Computed values

Task: estimate the RPBE//rev-vdW-DF2 result for the reaction TiCpCl* → Ti(Cp)* + Cl* on Si/Ti-terminated C54-TiSi2(131) (axes a < b < c) (remark: this method puts whole depositions too far uphill).
Answer: reaction energy (each species adsorbed separately) 0.64 eV

Task: estimate the ωB97M-V//r2SCAN+rVV10 result for the reaction O-H* + (O)2HfCl2* → (O)3HfCl* + HCl (later ligand exchange; following O-H* + HfCl4 → O-HfCl3* + HCl and then O-H* + O-HfCl3* → (O)2HfCl2* + HCl; the grafted Hf is bonded to two O and one OH of the surface) on hydroxyl-terminated α-Al₂O₃(0001), 15.3 bridging OH per nm² (1.37 nm² cell) (remark: not checked against measurements; may be largely strain).
Answer: reaction energy (to the separated products) 2.44 eV, reaction energy (to the adsorbed products, before desorption) 2.07 eV and desorption energy of the gaseous product 0.36 eV

Task: estimate the rev-vdW-DF2 result for Al(N(CH₃)₂)2(ads) + CuCl(ads) → Al(N(CH₃)₂)2Cl(ads) + Cu(ads) on θ-CuAl₂(101) with mixed Al/Cu termination (remark: this method puts whole depositions too far uphill).
Answer: reaction energy (each species adsorbed separately) -0.63 eV

Task: estimate the PBE0-D3(BJ) on r2SCAN+rVV10 geometries result for the reaction P-O + CH3OH → P-OCH3 + H-O of one molecule with one P-O bond in borophosphosilicate glass (Si₂₈B₆P₄O₇₅, B:P:Si = 3:2:14) (at one 1.59 Å bond picked as typical, with the attacked P bonded to 4 O, and the leaving O to 1 P and 1 Si at an angle of 129° to the bond) (remark: the same calculation in r2SCAN+rVV10 missed its lab check on reaction energies; the glass is a bond-switching model).
Answer: reaction energy (from the free gas and the empty glass, negative if favourable) 0.14 eV

Task: estimate the optB88-vdW//rev-vdW-DF2 result for Ir(100): cyclo[CCCH₂CH₂CCCH₂CH₂]* → cyclo[CCCH₂CH₂CCCH₂CH]* + H* (remark: not checked against measurements).
Answer: reaction energy (each species adsorbed separately) -0.10 eV

Task: estimate the RPBE//rev-vdW-DF2 result for the surface reaction Al(dmap)(CH₃)* -> Al(CH₃)* + dmap* over the Al-terminated (100) surface of NiAl (dmap: 1-dimethylamino-2-propoxide) (remark: this method puts whole depositions too far uphill).
Answer: reaction energy (each species adsorbed separately) -0.56 eV

Q: What does optB88-vdW//rev-vdW-DF2 give for scission of surface-bound CHCCHCO into surface-bound CHCCH and CO on the Al/Ru termination of RuAl(110) (remark: not checked against measurements)?
A: The reaction energy (each species adsorbed separately) is -0.20 eV.

Q: What does RPBE//rev-vdW-DF2 give for the reaction AlH3* → AlH2* + H* on Al-terminated Ni2Al3(10-11) (remark: this method puts whole depositions too far uphill)?
A: The reaction energy (each species adsorbed separately) is -0.02 eV.

Q: What does RPBE//rev-vdW-DF2 give for dissociation of adsorbed CH₃OH into adsorbed CH₃ and OH on Al/Cu-terminated η2-CuAl(001) (axis setting b < c < a) (remark: not checked against measurements)?
A: The reaction energy (each species adsorbed separately) is -1.63 eV.

Task: estimate the HSE06-D3(BJ)//r2SCAN+rVV10 result for the etch step F2(g) → F (on 1 C) + F (on 1 Si) (F2 breaking its F-F bond) on bare (112̄0) face of 4H-SiC (1.07 nm² cell) (remark: not checked against measurements).
Answer: reaction energy (from the separated reactants to the product) -6.82 eV

Q: What does rev-vdW-DF2//r2SCAN+rVV10 give for the reaction O-H* + O-ZrCl3* → (O)2ZrCl2* + HCl (later ligand exchange; following O-H* + ZrCl4 → O-ZrCl3* + HCl; the grafted Zr is bonded to one O and one OH of the surface) on α-cristobalite SiO2(101) with 4.9 single silanols per nm² (1.63 nm² cell) (remark: not checked against measurements)?
A: The reaction energy (to the separated products) is 0.65 eV, the reaction energy (to the adsorbed products, before desorption) is 0.49 eV and the desorption energy of the gaseous product is 0.16 eV.

Task: estimate the rev-vdW-DF2//r2SCAN+rVV10 result for the reaction O-H* + (O)2GaMe* → (O)3Ga* + CH4 (later ligand exchange; following O-H* + GaMe3 → O-GaMe2* + CH4 and then O-H* + O-GaMe2* → (O)2GaMe* + CH4; the grafted Ga is bonded to three O of the surface) on hydroxylated monoclinic HfO2(001), with 7.6 bridging OH per nm² (1.06 nm² cell) (remark: not checked against measurements).
Answer: reaction energy (to the separated products, at the best site found) 1.13 eV

Q: What does rev-vdW-DF2 give for CH₃CH₂I* → C₂H₅* + I* on Ru(0001) precovered with 1.3 dmbd nm⁻² (1.59 nm² cell, dmbd: 2,3-dimethylbutadiene) (remark: not checked against measurements)?
A: The reaction energy (each species adsorbed separately) is -1.50 eV.

Q: What does RPBE//rev-vdW-DF2 give for SiFI₃(ads) → SiFI₂(ads) + I(ads) on tetragonal MoSi₂(110) (Mo/Si termination) (remark: not checked against measurements)?
A: The reaction energy (each species adsorbed separately) is -0.73 eV.

Q: What does r2SCAN+rVV10//rev-vdW-DF2 give for HCOOH* → HCOO* + H* on Mo(110) precovered with 1.7 C₆H₆/nm² (1.75 nm² cell) (remark: not checked against measurements)?
A: The reaction energy (each species adsorbed separately) is -1.31 eV.

Task: estimate the r2SCAN+rVV10//rev-vdW-DF2 result for the reaction Hf(N(CH3)2)4(NH)* + H* → Hf(N(CH3)2)3(NH)* + HN(CH3)2* on Hf/N-terminated HfN(100) (remark: this method puts whole depositions too far uphill).
Answer: reaction energy (each species adsorbed separately) 0.50 eV

Q: What does r2SCAN+rVV10//rev-vdW-DF2 give for RhH(CO)₄(ads) → Rh(CO)₄(ads) + H(ads) on the Rh(111) surface (remark: this method puts whole depositions too far uphill; a bond is so stretched that an adsorbate may be little more than its pieces; a ligand is bound by another atom than usual; the slab's lower magnetic state isn't used)?
A: The reaction energy (each species adsorbed separately) is -0.92 eV.

Q: What does RPBE//r2SCAN+rVV10 give for the reaction Ga(CH3)2* → GaCH3* + CH3* (decomposition of an adsorbed fragment; the group's CH3 moves to a surface Ge atom that is three or more bonds from its site, and its Ga atom bonds to a surface Ge atom that is two bonds from its site) at the two atoms of one dimer (Ge-Ga(CH3)2 and Ge-CH3) on Ge(001)-(2×1), bare except at the reaction site (2.56 nm² cell) (remark: not checked against measurements)?
A: The reaction energy is -0.15 eV and the reaction energy (to the product, at the best site found) is -0.54 eV.

Task: estimate the optB88-vdW//rev-vdW-DF2 result for the reaction Al(CH3)2ClF* → Al(CH3)2F* + Cl* on Al-terminated D023-ZrAl3(110) (remark: this method puts whole depositions too far uphill).
Answer: reaction energy (each species adsorbed separately) 0.01 eV

Task: estimate the r2SCAN+rVV10//rev-vdW-DF2 result for the reaction SiH4* + I* → SiH3* + HI* on Si-terminated Mo5Si3(110) (remark: not checked against measurements).
Answer: reaction energy (each species adsorbed separately) 1.35 eV

Task: estimate the r2SCAN+rVV10 result for the reaction Se-Se + H2S → Se-SH + H-Se of one molecule with one Se-Se bond in amorphous phase of GeSe₂ (at one 2.34 Å bond picked for a low transition state, with the attacked Se bonded to 1 Se and 1 Ge, and the leaving Se to 1 Se and 1 Ge at an angle of 102° to the bond) (remark: this method missed its lab check on reaction energies; a learned potential made the glass).
Answer: reaction energy (from the free gas and the empty glass, negative if favourable) 0.66 eV

Q: What does RPBE//r2SCAN+rVV10 give for the ligand transfer F* + AlH(CH3)2 → H* + AlF(CH3)2, which hands H to a top Li atom (originally bonded to 5 F) on LiF(100) (1.18 nm² cell) (remark: not checked against measurements; the ligand ends on another atom)?
A: The reaction energy (from the separated reactants to the separated products) is 0.59 eV.

Task: estimate the ωB97M-V//r2SCAN+rVV10 result for the reaction O-H* + TaCl5 → O-TaCl4* + HCl (first ligand exchange) on hydroxylated monoclinic-phase ZrO₂ (1̄11), bridging OH site density 4.5 per nm² (1.33 nm² cell) (remark: not checked against measurements).
Answer: reaction energy (from the separated reactants to the separated products) -2.70 eV and reaction energy (from the separated reactants to the separated products, at the best site found) -2.92 eV

Q: What does optB88-vdW//rev-vdW-DF2 give for the reaction Si2H6* + Cl* → SiH3SiH2* + HCl* on Ru/Si-terminated CsCl-type RuSi(110) precovered with 7.2 Cl per nm² (0.97 nm² cell) (remark: not checked against measurements; the surface itself rearranges; the layer rearranges into a higher form than its reference, and a lower one may exist; an adsorbed state may be short-lived; an adsorbate has partly split)?
A: The reaction energy (each species adsorbed separately) is 0.56 eV.